- indium gallium zinc oxide (InGaZnO₄) in #10, Zn_Ga–N_O complex, Ga and Zn ordered in rows, charge +1, spin 1/2, on the O site with 2 Ga and 2 Zn at a mean 1.99 Å, about Cs symmetry, nucleus: Ga with 3 O at 1.84 Å and 1 N at 1.88 Å, 1.88 Å from the atom with the most spin: DD-PBE0 on HSE06 geometries (remark: this charge is never the stable one) e²qQ/h for ⁶⁹Ga 16.1 MHz, spin-up minus spin-down electron count in the atom's Voronoi cell 0.001 electrons
- OH-terminated α-cristobalite SiO₂(101) bearing 4.9 single Si–OH groups per square nanometer, Al atom (in C4H10AlO4; bonded to O and C, and to 2 O of the surface) of the adsorbed product of the step O-AlMe(OiPr)* + O3 → O-Al(OiPr)(CH2-OOOH)* (earlier: AlMe2(OiPr) monomer binds at O-H and loses Me as CH4), adsorbate coverage of 0.61 per nm²: r²SCAN+rVV10 (remark: the product may have lower forms) Al–O bond length 1.73 Å, Al–C bond length 1.99 Å, minimum adsorbate–substrate bond length d(Al–O) 1.72 Å, maximum bond length r_max(Al–O_surf) 1.89 Å, z coordinate relative to the highest non-hydrogen atom of the slab without adsorbate 0.8 Å